Relaxed structures from a DFT study of a Ga vacancy near the interface of pseudomorphic Al0.25Ga0.75N on GaN(0001)

They can include metastable forms and reference structures, such as a clean host or a free molecule. Learned potentials proposed many of the starting structures, and made any amorphous part.

A periodic cell (Al20Ga139N160, charge +2, net moment 1 μB), relaxed in r2SCAN:
319
Lattice="12.7344 0 0 0 11.0283 0 0 0 25.7721" pbc="T T T"
N 0 1.84 0.714
N 3.184 1.838 0.67
N 6.367 1.84 0.714
N 9.551 1.838 0.67
N 1.59 4.594 0.714
N 4.777 4.594 0.714
N 7.957 4.594 0.715
N 11.144 4.594 0.714
N 0 7.352 0.67
N 3.184 7.354 0.714
N 6.367 7.352 0.67
N 9.55 7.354 0.714
N 1.593 10.108 0.714
N 4.774 10.108 0.715
N 7.96 10.108 0.715
N 11.141 10.108 0.714
Ga 1.599 0.922 1.336
Ga 4.772 0.922 1.337
Ga 7.966 0.922 1.337
Ga 11.139 0.922 1.336
Ga 0.002 3.676 1.348
Ga 3.185 3.67 1.336
Ga 6.369 3.676 1.348
Ga 9.552 3.67 1.337
Ga 1.588 6.436 1.336
Ga 4.782 6.436 1.337
Ga 7.955 6.436 1.337
Ga 11.149 6.436 1.337
Ga 0.002 9.184 1.336
Ga 3.185 9.19 1.348
Ga 6.368 9.184 1.336
Ga 9.553 9.19 1.347
N 1.593 0.92 3.292
N 4.772 0.921 3.293
N 7.96 0.921 3.293
N 11.139 0.92 3.293
N -0.001 3.676 3.3
N 3.183 3.674 3.293
N 6.366 3.676 3.301
N 9.549 3.674 3.294
N 1.589 6.435 3.292
N 4.776 6.435 3.293
N 7.956 6.434 3.294
N 11.143 6.435 3.293
N -0.001 9.189 3.292
N 3.182 9.191 3.3
N 6.366 9.188 3.293
N 9.55 9.19 3.299
Ga 3.18 1.839 3.934
Ga 6.364 1.838 3.931
Ga 9.548 1.838 3.934
Ga 12.732 1.837 3.93
Ga 1.59 4.596 3.93
Ga 4.771 4.596 3.931
Ga 7.957 4.596 3.931
Ga 11.139 4.596 3.93
Ga 3.18 7.352 3.93
Ga 6.364 7.353 3.934
Ga 9.547 7.352 3.93
Ga 12.732 7.353 3.933
Ga 1.588 10.111 3.931
Ga 4.773 10.11 3.93
Ga 7.955 10.11 3.929
Ga 11.141 10.11 3.93
N 0.001 1.838 5.883
N 3.184 1.838 5.886
N 6.367 1.838 5.885
N 9.552 1.838 5.886
N 1.593 4.596 5.883
N 4.776 4.595 5.885
N 7.96 4.595 5.886
N 11.143 4.595 5.884
N 0.002 7.353 5.884
N 3.183 7.353 5.883
N 6.368 7.353 5.886
N 9.551 7.352 5.884
N 1.592 10.11 5.884
N 4.775 10.11 5.884
N 7.959 10.109 5.882
N 11.144 10.109 5.883
Ga 1.594 0.919 6.524
Ga 4.776 0.918 6.522
Ga 7.96 0.917 6.52
Ga 11.147 0.918 6.521
Ga 0.004 3.675 6.521
Ga 3.185 3.676 6.522
Ga 6.369 3.676 6.522
Ga 9.553 3.676 6.521
Ga 1.594 6.433 6.523
Ga 4.775 6.434 6.52
Ga 7.961 6.434 6.521
Ga 11.146 6.434 6.519
Ga 0.003 9.191 6.523
Ga 3.185 9.191 6.523
Ga 6.369 9.192 6.521
Ga 9.553 9.192 6.52
N 1.592 0.92 8.476
N 4.774 0.919 8.474
N 7.959 0.916 8.471
N 11.146 0.918 8.473
N 0.003 3.675 8.475
N 3.183 3.676 8.474
N 6.368 3.676 8.481
N 9.552 3.676 8.478
N 1.593 6.434 8.475
N 4.773 6.435 8.472
N 7.96 6.434 8.478
N 11.146 6.435 8.47
N 0.001 9.191 8.475
N 3.183 9.191 8.477
N 6.367 9.193 8.473
N 9.551 9.193 8.475
Ga 0.001 1.837 9.114
Ga 3.183 1.839 9.113
Ga 6.367 1.831 9.106
Ga 9.551 1.832 9.102
Ga 1.593 4.597 9.113
Ga 4.769 4.599 9.106
Ga 7.961 4.596 9.101
Ga 11.147 4.599 9.103
Ga 0.002 7.354 9.111
Ga 3.181 7.353 9.114
Ga 6.362 7.356 9.103
Ga 9.556 7.354 9.103
Ga 1.59 10.112 9.115
Ga 4.774 10.111 9.113
Ga 7.957 10.108 9.113
Ga 11.145 10.11 9.112
N 0 1.837 11.069
N 3.185 1.84 11.066
N 6.371 1.831 11.062
N 9.55 1.83 11.053
N 1.596 4.598 11.068
N 4.772 4.601 11.062
N 7.966 4.597 11.082
N 11.147 4.602 11.057
N 0.002 7.354 11.063
N 3.184 7.351 11.069
N 6.362 7.353 11.054
N 9.559 7.351 11.057
N 1.59 10.113 11.069
N 4.777 10.111 11.068
N 7.957 10.107 11.07
N 11.146 10.11 11.067
Ga 1.594 0.922 11.709
Ga 4.774 0.92 11.705
Ga 7.962 0.916 11.704
Ga 11.143 0.918 11.704
Ga 0.003 3.677 11.692
Ga 3.184 3.676 11.705
Ga 6.37 3.676 11.66
Ga 9.559 3.671 11.668
Ga 1.591 6.435 11.707
Ga 4.774 6.437 11.705
Ga 7.96 6.439 11.67
Ga 11.149 6.436 11.7
Ga 0.003 9.19 11.707
Ga 3.182 9.192 11.696
Ga 6.364 9.189 11.704
Ga 9.554 9.19 11.693
N 9.766 3.515 13.589
N 6.17 3.561 13.581
N 0.008 3.674 13.642
N 7.928 6.698 13.594
N 3.178 9.192 13.644
N 9.556 9.197 13.643
N 1.623 0.94 13.669
N 4.739 0.932 13.668
N 7.989 0.923 13.669
N 11.121 0.925 13.666
N 3.177 3.643 13.668
N 1.559 6.452 13.668
N 4.794 6.457 13.67
N 11.182 6.456 13.666
N 0.005 9.155 13.667
N 6.356 9.165 13.668
Ga 0.004 1.837 14.29
Al 3.181 1.84 14.278
Ga 6.375 1.787 14.315
Al 9.55 1.773 14.299
Ga 1.591 4.603 14.293
Ga 4.739 4.629 14.316
Ga 11.178 4.625 14.308
Al 0.009 7.358 14.278
Ga 3.168 7.361 14.293
Al 6.31 7.38 14.301
Ga 9.595 7.367 14.309
Ga 1.591 10.114 14.29
Ga 4.759 10.11 14.293
Ga 7.956 10.094 14.293
Ga 11.156 10.101 14.293
N 3.18 1.839 16.17
N 9.546 1.826 16.176
N 12.731 1.875 16.244
N 1.556 4.579 16.244
N 11.178 4.582 16.247
N 3.179 7.388 16.246
N 6.354 7.355 16.178
N 9.556 7.392 16.249
N 12.732 7.352 16.17
N 1.62 10.092 16.244
N 4.738 10.089 16.245
N 7.987 10.088 16.246
N 11.112 10.09 16.245
N 6.362 1.86 16.252
N 4.791 4.581 16.252
N 7.921 4.577 16.473
Ga 1.594 0.921 16.854
Ga 4.753 0.913 16.86
Ga 7.961 0.915 16.869
Ga 11.144 0.915 16.86
Al 6.312 3.646 16.86
Ga 9.586 3.646 16.852
Al 0.004 3.673 16.853
Ga 3.167 3.665 16.86
Ga 1.582 6.438 16.858
Ga 4.77 6.44 16.87
Ga 11.153 6.44 16.867
Ga 7.95 6.482 16.856
Ga 0.001 9.182 16.857
Al 3.176 9.189 16.852
Ga 6.36 9.192 16.862
Al 9.552 9.197 16.855
N 6.356 3.671 18.746
N 12.732 3.676 18.74
N 3.18 9.19 18.741
N 9.549 9.191 18.741
N 1.622 0.938 18.808
N 4.738 0.937 18.811
N 7.989 0.935 18.815
N 11.108 0.936 18.809
N 3.179 3.638 18.811
N 9.553 3.635 18.81
N 1.556 6.452 18.81
N 4.803 6.453 18.816
N 7.923 6.458 18.812
N 11.174 6.452 18.814
N 6.363 9.153 18.811
N 12.732 9.152 18.809
Ga -0.001 1.844 19.418
Al 3.179 1.837 19.417
Ga 6.363 1.836 19.424
Al 9.55 1.832 19.418
Ga 1.582 4.593 19.42
Ga 4.77 4.595 19.424
Ga 7.95 4.591 19.413
Ga 11.151 4.593 19.421
Al 0 7.354 19.418
Ga 3.177 7.361 19.421
Al 6.36 7.356 19.42
Ga 9.553 7.362 19.422
Ga 1.595 10.107 19.417
Ga 4.763 10.104 19.421
Ga 7.963 10.102 19.422
Ga 11.137 10.105 19.419
N 3.181 1.838 21.304
N 9.549 1.838 21.303
N 6.365 7.352 21.305
N 12.733 7.352 21.305
N 6.365 1.875 21.375
N 12.732 1.876 21.373
N 1.557 4.576 21.374
N 4.805 4.576 21.375
N 7.924 4.576 21.368
N 11.173 4.576 21.373
N 3.181 7.39 21.375
N 9.549 7.39 21.374
N 1.623 10.09 21.373
N 4.74 10.09 21.374
N 7.99 10.089 21.375
N 11.108 10.09 21.373
Ga 1.596 0.922 21.976
Ga 4.765 0.922 21.978
Ga 7.964 0.922 21.977
Ga 11.135 0.922 21.977
Ga 3.18 3.667 21.977
Al 6.365 3.676 21.977
Ga 9.548 3.668 21.976
Al 12.733 3.675 21.977
Ga 1.583 6.437 21.978
Ga 4.779 6.437 21.978
Ga 7.95 6.436 21.976
Ga 11.148 6.437 21.977
Al 3.181 9.19 21.978
Ga 6.365 9.183 21.978
Al 9.549 9.19 21.979
Ga 12.733 9.183 21.977
N 1.624 0.939 23.933
N 4.739 0.939 23.934
N 7.992 0.939 23.933
N 11.106 0.939 23.933
N 3.181 3.636 23.934
N 9.548 3.636 23.932
N 6.365 3.676 23.87
N 12.732 3.676 23.87
N 1.555 6.453 23.934
N 4.808 6.453 23.934
N 7.922 6.452 23.933
N 11.175 6.453 23.933
N 3.181 9.19 23.871
N 6.365 9.15 23.934
N 9.549 9.19 23.871
N 12.732 9.15 23.933
Al 3.181 1.838 24.541
Ga 6.365 1.842 24.531
Al 9.549 1.838 24.541
Ga 12.732 1.842 24.531
Ga 1.586 4.593 24.531
Ga 4.777 4.593 24.531
Ga 7.953 4.593 24.532
Ga 11.144 4.593 24.531
Ga 3.181 7.356 24.531
Al 6.365 7.352 24.541
Ga 9.548 7.356 24.531
Al 12.732 7.352 24.541
Ga 1.593 10.107 24.531
Ga 4.769 10.107 24.532
Ga 7.96 10.107 24.532
Ga 11.137 10.107 24.531

A periodic cell (Al20Ga139N160, net moment 3 μB), relaxed in r2SCAN:
319
Lattice="12.7344 0 0 0 11.0283 0 0 0 25.7721" pbc="T T T"
N 0 1.84 0.714
N 3.183 1.838 0.669
N 6.367 1.84 0.713
N 9.55 1.839 0.667
N 1.59 4.594 0.714
N 4.777 4.594 0.713
N 7.957 4.594 0.712
N 11.144 4.594 0.713
N 0 7.353 0.668
N 3.183 7.354 0.714
N 6.367 7.352 0.667
N 9.55 7.354 0.713
N 1.593 10.109 0.714
N 4.773 10.109 0.714
N 7.96 10.109 0.713
N 11.141 10.109 0.714
Ga 1.597 0.922 1.339
Ga 4.77 0.922 1.338
Ga 7.964 0.923 1.338
Ga 11.137 0.922 1.338
Ga -0.001 3.676 1.35
Ga 3.183 3.671 1.339
Ga 6.367 3.676 1.35
Ga 9.55 3.671 1.338
Ga 1.586 6.436 1.338
Ga 4.78 6.436 1.338
Ga 7.953 6.436 1.338
Ga 11.147 6.436 1.338
Ga 0 9.185 1.339
Ga 6.367 9.184 1.338
Ga 9.55 9.19 1.349
Ga 3.183 9.191 1.351
N 1.594 0.921 3.294
N 4.773 0.921 3.294
N 7.961 0.921 3.293
N 11.141 0.921 3.294
N 0 3.676 3.301
N 3.184 3.674 3.294
N 6.367 3.676 3.301
N 9.551 3.674 3.293
N 1.59 6.435 3.294
N 4.777 6.435 3.294
N 7.957 6.435 3.293
N 11.145 6.435 3.293
N 0 9.189 3.294
N 3.183 9.191 3.302
N 6.367 9.189 3.293
N 9.551 9.191 3.3
Ga 0 1.838 3.932
Ga 3.184 1.839 3.935
Ga 6.367 1.838 3.931
Ga 9.551 1.838 3.934
Ga 1.593 4.596 3.931
Ga 4.775 4.596 3.931
Ga 7.96 4.596 3.93
Ga 11.142 4.596 3.931
Ga 0 7.353 3.934
Ga 3.183 7.352 3.931
Ga 6.367 7.353 3.934
Ga 9.551 7.352 3.93
Ga 1.591 10.111 3.932
Ga 4.776 10.11 3.932
Ga 7.958 10.11 3.93
Ga 11.144 10.11 3.931
N 0.001 1.838 5.886
N 3.184 1.839 5.889
N 6.367 1.838 5.886
N 9.552 1.838 5.888
N 1.593 4.596 5.886
N 4.776 4.596 5.886
N 7.96 4.596 5.886
N 11.143 4.596 5.886
N 0.001 7.354 5.888
N 3.184 7.353 5.886
N 6.367 7.353 5.888
N 9.551 7.353 5.885
N 1.592 10.111 5.888
N 4.776 10.11 5.887
N 7.959 10.11 5.885
N 11.144 10.11 5.886
Ga 1.592 0.92 6.525
Ga 4.776 0.92 6.524
Ga 7.959 0.918 6.522
Ga 11.144 0.919 6.524
Ga 0.001 3.677 6.523
Ga 3.184 3.677 6.524
Ga 6.368 3.677 6.522
Ga 9.552 3.677 6.522
Ga 1.593 6.434 6.524
Ga 4.775 6.434 6.522
Ga 7.96 6.434 6.521
Ga 11.143 6.434 6.521
Ga 0.001 9.192 6.524
Ga 3.184 9.191 6.524
Ga 6.367 9.192 6.523
Ga 9.551 9.191 6.523
N 1.593 0.921 8.48
N 4.776 0.92 8.479
N 7.959 0.917 8.475
N 11.145 0.919 8.477
N 0.002 3.677 8.479
N 3.184 3.677 8.478
N 6.368 3.677 8.48
N 9.552 3.677 8.476
N 1.593 6.434 8.478
N 4.774 6.435 8.475
N 7.96 6.434 8.476
N 11.145 6.435 8.473
N 0.001 9.192 8.479
N 3.184 9.192 8.481
N 6.367 9.192 8.477
N 9.551 9.192 8.479
Ga 0 1.838 9.118
Ga 3.185 1.84 9.116
Ga 6.369 1.836 9.114
Ga 9.551 1.837 9.11
Ga 1.594 4.597 9.117
Ga 4.775 4.598 9.113
Ga 7.962 4.597 9.108
Ga 11.144 4.598 9.111
Ga 0.001 7.354 9.113
Ga 3.184 7.353 9.116
Ga 6.366 7.353 9.11
Ga 9.554 7.352 9.111
Ga 1.591 10.112 9.117
Ga 4.777 10.111 9.117
Ga 7.959 10.109 9.117
Ga 11.144 10.111 9.117
N -0.001 1.838 11.075
N 3.187 1.841 11.07
N 6.373 1.835 11.067
N 9.549 1.836 11.059
N 1.596 4.598 11.073
N 4.776 4.601 11.067
N 7.966 4.598 11.071
N 11.143 4.601 11.063
N 9.556 7.349 11.063
N 0.002 7.355 11.066
N 3.184 7.352 11.072
N 6.365 7.351 11.059
N 1.59 10.114 11.073
N 4.779 10.113 11.073
N 7.957 10.107 11.074
N 11.145 10.111 11.072
Ga 1.594 0.924 11.713
Ga 4.779 0.924 11.713
Ga 7.962 0.918 11.71
Ga 11.138 0.922 11.712
Ga 3.189 3.679 11.713
Ga 6.381 3.684 11.692
Ga 9.547 3.679 11.706
Ga 12.732 3.68 11.7
Ga 1.591 6.436 11.71
Ga 4.778 6.436 11.709
Ga 7.96 6.427 11.704
Ga 11.145 6.435 11.707
Ga 0.001 9.191 11.71
Ga 3.184 9.194 11.7
Ga 6.367 9.184 11.712
Ga 9.552 9.186 11.701
N 9.721 3.54 13.612
N 6.213 3.587 13.598
N 0.008 3.68 13.648
N 7.926 6.649 13.611
N 3.179 9.193 13.648
N 9.559 9.193 13.649
N 1.624 0.942 13.673
N 4.743 0.933 13.674
N 7.99 0.921 13.673
N 11.118 0.925 13.673
N 3.178 3.647 13.674
N 1.56 6.454 13.671
N 4.793 6.458 13.672
N 11.183 6.456 13.669
N 0.005 9.155 13.671
N 6.355 9.161 13.674
Al 3.186 1.844 14.276
Ga 6.384 1.817 14.306
Al 9.543 1.805 14.293
Ga 12.732 1.842 14.287
Ga 1.591 4.601 14.291
Ga 4.767 4.621 14.307
Ga 11.148 4.614 14.299
Ga 9.572 7.347 14.3
Al 0.005 7.356 14.277
Ga 3.174 7.359 14.291
Al 6.334 7.359 14.294
Ga 1.591 10.115 14.289
Ga 4.766 10.112 14.292
Ga 7.958 10.094 14.289
Ga 11.15 10.103 14.292
N 3.182 1.839 16.171
N 9.55 1.825 16.177
N 12.733 1.875 16.245
N 1.558 4.58 16.247
N 11.18 4.582 16.248
N -0.001 7.353 16.172
N 3.18 7.389 16.248
N 6.355 7.357 16.178
N 9.558 7.393 16.248
N 1.621 10.093 16.246
N 4.739 10.09 16.248
N 7.988 10.088 16.247
N 11.114 10.089 16.248
N 6.363 1.86 16.252
N 4.793 4.581 16.252
N 7.925 4.575 16.42
Al 0.001 3.676 16.848
Al 6.34 3.661 16.835
Ga 9.564 3.661 16.828
Ga 7.952 6.452 16.829
Al 3.179 9.19 16.849
Al 9.552 9.192 16.849
Ga 1.596 0.923 16.85
Ga 4.761 0.918 16.854
Ga 7.963 0.918 16.859
Ga 11.14 0.919 16.854
Ga 3.175 3.668 16.854
Ga 1.583 6.438 16.854
Ga 4.776 6.438 16.861
Ga 11.149 6.437 16.857
Ga 0 9.182 16.853
Ga 6.363 9.187 16.855
N 0 3.676 18.739
N 6.356 3.67 18.737
N 3.181 9.19 18.74
N 9.55 9.191 18.739
N 1.623 0.938 18.807
N 4.738 0.936 18.809
N 7.99 0.936 18.812
N 11.11 0.936 18.809
N 3.179 3.637 18.809
N 9.556 3.634 18.803
N 1.557 6.452 18.81
N 4.804 6.453 18.813
N 7.924 6.46 18.804
N 11.175 6.453 18.811
N -0.001 9.151 18.809
N 6.364 9.154 18.81
Ga -0.001 1.845 19.414
Al 3.181 1.838 19.413
Ga 6.364 1.841 19.414
Al 9.551 1.837 19.41
Ga 1.583 4.592 19.415
Ga 4.776 4.592 19.415
Ga 7.952 4.591 19.393
Ga 11.147 4.591 19.412
Al -0.001 7.352 19.414
Ga 3.18 7.36 19.416
Al 6.365 7.353 19.411
Ga 9.549 7.359 19.412
Ga 1.596 10.107 19.414
Ga 4.766 10.105 19.416
Ga 7.963 10.104 19.416
Ga 11.136 10.105 19.415
N 3.182 1.838 21.301
N 9.55 1.837 21.299
N -0.001 7.352 21.302
N 6.366 7.352 21.3
N -0.001 1.876 21.371
N 6.366 1.875 21.371
N 1.557 4.576 21.372
N 4.806 4.576 21.371
N 7.924 4.576 21.36
N 11.174 4.576 21.37
N 3.182 7.391 21.372
N 9.55 7.39 21.37
N 1.623 10.091 21.371
N 4.741 10.09 21.372
N 7.991 10.09 21.372
N 11.109 10.09 21.371
Ga 1.597 0.923 21.976
Ga 4.767 0.923 21.976
Ga 7.965 0.923 21.974
Ga 11.135 0.923 21.975
Ga 3.182 3.668 21.976
Al 6.367 3.677 21.972
Ga 9.547 3.67 21.97
Al 12.733 3.676 21.976
Ga 1.584 6.437 21.976
Ga 4.781 6.437 21.975
Ga 7.951 6.434 21.97
Ga 11.148 6.437 21.974
Ga -0.001 9.183 21.976
Al 3.182 9.191 21.977
Ga 6.366 9.182 21.975
Al 9.55 9.19 21.976
N 1.626 0.939 23.931
N 4.74 0.939 23.931
N 7.993 0.939 23.93
N 11.107 0.939 23.93
N 3.183 3.636 23.931
N 9.549 3.636 23.928
N -0.001 3.676 23.868
N 6.367 3.676 23.865
N 1.556 6.453 23.932
N 4.809 6.454 23.93
N 7.923 6.453 23.928
N 11.177 6.453 23.93
N -0.001 9.15 23.931
N 3.182 9.191 23.869
N 6.366 9.15 23.931
N 9.55 9.19 23.868
Ga -0.001 1.843 24.534
Al 3.183 1.838 24.543
Ga 6.367 1.843 24.532
Al 9.55 1.839 24.541
Ga 1.587 4.593 24.534
Ga 4.779 4.593 24.533
Ga 7.954 4.593 24.532
Ga 11.145 4.593 24.532
Al -0.001 7.352 24.543
Ga 3.183 7.357 24.534
Al 6.367 7.352 24.541
Ga 9.55 7.356 24.532
Ga 1.595 10.107 24.534
Ga 4.771 10.107 24.534
Ga 7.962 10.107 24.533
Ga 11.138 10.107 24.534

A periodic cell (Al20Ga139N160, charge +1, net moment 4 μB), relaxed in r2SCAN:
319
Lattice="12.7344 0 0 0 11.0283 0 0 0 25.7721" pbc="T T T"
N 0 1.84 0.716
N 3.184 1.838 0.671
N 6.367 1.84 0.716
N 9.551 1.839 0.671
N 1.59 4.594 0.716
N 4.777 4.594 0.716
N 7.957 4.594 0.717
N 11.144 4.594 0.716
N 0 7.352 0.671
N 3.184 7.354 0.716
N 6.367 7.352 0.671
N 9.55 7.354 0.716
N 1.593 10.109 0.716
N 4.774 10.109 0.716
N 7.96 10.109 0.717
N 11.141 10.109 0.716
Ga 1.597 0.922 1.34
Ga 4.77 0.922 1.34
Ga 7.964 0.923 1.34
Ga 11.137 0.922 1.34
Ga 3.183 3.67 1.34
Ga 9.551 3.67 1.341
Ga 1.586 6.436 1.34
Ga 4.78 6.436 1.341
Ga 7.954 6.436 1.341
Ga 11.148 6.436 1.34
Ga 0 9.185 1.34
Ga 6.367 9.184 1.34
Ga 0 3.676 1.352
Ga 6.367 3.676 1.352
Ga 3.183 9.191 1.352
Ga 9.551 9.191 1.352
N 1.594 0.92 3.295
N 4.774 0.921 3.296
N 7.961 0.921 3.296
N 11.141 0.921 3.296
N 0 3.677 3.303
N 3.184 3.675 3.296
N 6.367 3.677 3.304
N 9.551 3.675 3.297
N 1.59 6.435 3.295
N 4.777 6.435 3.296
N 7.957 6.434 3.297
N 11.145 6.435 3.296
N 0 9.189 3.295
N 3.183 9.191 3.303
N 6.367 9.188 3.296
N 9.551 9.191 3.303
Ga 0.001 1.837 3.929
Ga 3.184 1.838 3.933
Ga 6.367 1.838 3.93
Ga 9.551 1.838 3.933
Ga 1.593 4.596 3.929
Ga 4.775 4.596 3.93
Ga 7.96 4.596 3.93
Ga 11.142 4.596 3.929
Ga 0.001 7.353 3.932
Ga 3.183 7.352 3.929
Ga 6.367 7.353 3.933
Ga 9.551 7.352 3.929
Ga 1.591 10.111 3.93
Ga 4.776 10.11 3.929
Ga 7.958 10.11 3.928
Ga 11.144 10.11 3.929
N 0.002 1.838 5.886
N 3.184 1.839 5.888
N 6.367 1.839 5.888
N 9.552 1.839 5.89
N 1.593 4.597 5.886
N 4.776 4.596 5.888
N 7.96 4.596 5.889
N 11.143 4.595 5.887
N 0.002 7.354 5.887
N 3.183 7.353 5.886
N 6.368 7.353 5.889
N 9.551 7.353 5.887
N 1.592 10.111 5.887
N 4.776 10.11 5.886
N 7.959 10.11 5.885
N 11.144 10.11 5.886
Ga 1.592 0.919 6.519
Ga 4.775 0.919 6.517
Ga 7.959 0.918 6.515
Ga 11.146 0.919 6.517
Ga 0.002 3.676 6.516
Ga 3.183 3.676 6.517
Ga 6.367 3.677 6.517
Ga 9.552 3.677 6.517
Ga 1.593 6.434 6.518
Ga 4.774 6.435 6.515
Ga 7.96 6.434 6.517
Ga 11.145 6.435 6.514
Ga 0.001 9.192 6.518
Ga 3.184 9.191 6.519
Ga 6.367 9.193 6.516
Ga 9.552 9.193 6.516
N 1.593 0.92 8.478
N 4.774 0.919 8.476
N 7.96 0.916 8.473
N 11.146 0.919 8.475
N 0.003 3.676 8.477
N 3.183 3.676 8.475
N 6.368 3.677 8.483
N 9.552 3.677 8.48
N 1.593 6.434 8.476
N 4.773 6.436 8.472
N 7.96 6.434 8.48
N 11.146 6.436 8.471
N 0.002 9.192 8.476
N 3.184 9.191 8.479
N 6.367 9.194 8.475
N 9.552 9.193 8.476
Ga 0.002 1.837 9.108
Ga 3.184 1.839 9.107
Ga 6.368 1.831 9.1
Ga 9.553 1.832 9.097
Ga 1.594 4.597 9.107
Ga 4.77 4.6 9.099
Ga 7.962 4.597 9.095
Ga 11.149 4.599 9.098
Ga 0.003 7.354 9.105
Ga 3.183 7.353 9.108
Ga 6.362 7.356 9.096
Ga 9.558 7.355 9.098
Ga 1.591 10.112 9.109
Ga 4.775 10.111 9.107
Ga 7.959 10.109 9.107
Ga 11.146 10.11 9.107
N 0 1.837 11.07
N 3.186 1.841 11.066
N 6.371 1.83 11.06
N 9.55 1.831 11.053
N 1.596 4.599 11.068
N 4.771 4.603 11.06
N 7.965 4.598 11.084
N 11.147 4.602 11.057
N 0.003 7.354 11.063
N 3.184 7.352 11.069
N 6.361 7.355 11.053
N 9.559 7.352 11.057
N 1.59 10.114 11.069
N 4.777 10.112 11.068
N 7.957 10.108 11.071
N 11.147 10.11 11.068
Ga 1.595 0.922 11.704
Ga 4.774 0.92 11.7
Ga 7.962 0.917 11.699
Ga 11.144 0.918 11.699
Ga 0.003 3.677 11.688
Ga 3.184 3.677 11.7
Ga 6.366 3.676 11.652
Ga 9.559 3.672 11.664
Ga 1.591 6.436 11.702
Ga 4.775 6.437 11.699
Ga 7.959 6.442 11.664
Ga 11.149 6.437 11.696
Ga 0.003 9.19 11.702
Ga 3.182 9.193 11.691
Ga 6.364 9.19 11.699
Ga 9.554 9.191 11.688
N 9.774 3.511 13.587
N 6.161 3.557 13.572
N 0.01 3.674 13.641
N 7.928 6.707 13.588
N 3.179 9.192 13.643
N 9.557 9.198 13.643
N 1.625 0.94 13.668
N 4.739 0.933 13.667
N 7.991 0.925 13.669
N 11.123 0.923 13.665
N 3.175 3.644 13.667
N 1.56 6.452 13.667
N 4.796 6.457 13.668
N 11.183 6.456 13.665
N 0.006 9.154 13.666
N 6.356 9.168 13.666
Ga 0.005 1.837 14.287
Al 3.182 1.841 14.275
Ga 6.376 1.789 14.311
Al 9.554 1.772 14.297
Ga 1.592 4.603 14.29
Ga 4.738 4.629 14.311
Ga 11.181 4.624 14.305
Al 0.01 7.358 14.275
Ga 3.169 7.361 14.29
Al 6.31 7.384 14.297
Ga 9.596 7.367 14.305
Ga 1.592 10.114 14.287
Ga 4.759 10.111 14.29
Ga 7.957 10.095 14.289
Ga 11.158 10.1 14.29
N 3.182 1.839 16.168
N 9.548 1.826 16.175
N 6.364 1.861 16.25
N 12.733 1.875 16.242
N 1.558 4.58 16.243
N 4.795 4.581 16.25
N 11.179 4.582 16.247
N -0.001 7.352 16.168
N 3.181 7.388 16.244
N 6.356 7.355 16.175
N 9.558 7.391 16.247
N 1.621 10.092 16.242
N 4.739 10.089 16.244
N 7.988 10.088 16.244
N 11.114 10.089 16.243
N 7.925 4.575 16.482
Ga 1.596 0.921 16.853
Ga 4.755 0.914 16.859
Ga 7.963 0.916 16.868
Ga 11.146 0.915 16.859
Al 6.314 3.646 16.863
Ga 9.588 3.646 16.855
Al 0.006 3.673 16.852
Ga 3.169 3.665 16.859
Ga 1.583 6.438 16.857
Ga 4.772 6.439 16.869
Ga 11.155 6.44 16.866
Ga 7.952 6.481 16.855
Ga 0.003 9.182 16.856
Al 3.178 9.189 16.851
Ga 6.361 9.192 16.861
Al 9.554 9.197 16.854
N -0.001 3.676 18.738
N 6.357 3.671 18.747
N 3.181 9.19 18.738
N 9.55 9.191 18.739
N 1.623 0.938 18.806
N 4.739 0.937 18.809
N 7.99 0.935 18.813
N 11.11 0.936 18.808
N 3.18 3.638 18.808
N 9.555 3.634 18.812
N 1.557 6.452 18.808
N 4.805 6.453 18.814
N 7.925 6.459 18.812
N 11.175 6.452 18.812
N -0.001 9.151 18.808
N 6.364 9.153 18.809
Ga 0.001 1.844 19.42
Al 3.18 1.837 19.418
Ga 6.364 1.835 19.427
Al 9.552 1.831 19.421
Ga 1.583 4.593 19.422
Ga 4.771 4.595 19.427
Ga 7.952 4.591 19.416
Ga 11.153 4.593 19.424
Al 0.001 7.354 19.42
Ga 3.178 7.361 19.423
Al 6.361 7.356 19.422
Ga 9.554 7.362 19.424
Ga 1.596 10.107 19.419
Ga 4.765 10.104 19.422
Ga 7.964 10.102 19.424
Ga 11.138 10.104 19.421
N 3.183 1.838 21.302
N 9.55 1.837 21.303
N -0.001 7.352 21.303
N 6.366 7.352 21.304
N -0.001 1.876 21.371
N 6.366 1.875 21.374
N 1.558 4.576 21.372
N 4.806 4.576 21.375
N 7.925 4.576 21.367
N 11.175 4.576 21.373
N 3.182 7.39 21.373
N 9.55 7.39 21.373
N 1.624 10.091 21.371
N 4.741 10.09 21.373
N 7.991 10.089 21.374
N 11.109 10.09 21.372
Ga 1.597 0.922 21.981
Ga 4.766 0.922 21.983
Ga 7.965 0.922 21.983
Ga 11.136 0.922 21.982
Al -0.001 3.675 21.982
Ga 3.181 3.667 21.983
Al 6.366 3.676 21.981
Ga 9.549 3.668 21.981
Ga 1.584 6.437 21.983
Ga 4.78 6.438 21.983
Ga 7.951 6.436 21.982
Ga 11.149 6.437 21.982
Ga 0 9.183 21.982
Al 3.182 9.19 21.982
Ga 6.366 9.183 21.983
Al 9.55 9.191 21.983
N 1.626 0.939 23.933
N 4.74 0.939 23.934
N 7.993 0.939 23.934
N 11.107 0.939 23.933
N 3.183 3.636 23.934
N 9.55 3.636 23.933
N -0.001 3.676 23.87
N 6.367 3.676 23.87
N 1.556 6.453 23.934
N 4.81 6.453 23.934
N 7.924 6.453 23.933
N 11.177 6.453 23.933
N -0.001 9.15 23.933
N 3.183 9.19 23.87
N 6.366 9.15 23.934
N 9.55 9.19 23.871
Ga 0 1.843 24.538
Al 3.183 1.838 24.547
Ga 6.367 1.843 24.538
Al 9.551 1.838 24.547
Ga 1.587 4.593 24.539
Ga 4.779 4.593 24.538
Ga 7.954 4.593 24.539
Ga 11.146 4.593 24.538
Al 0 7.353 24.547
Ga 3.183 7.357 24.539
Al 6.367 7.352 24.547
Ga 9.55 7.356 24.539
Ga 1.595 10.107 24.538
Ga 4.771 10.107 24.539
Ga 7.962 10.107 24.539
Ga 11.138 10.107 24.538
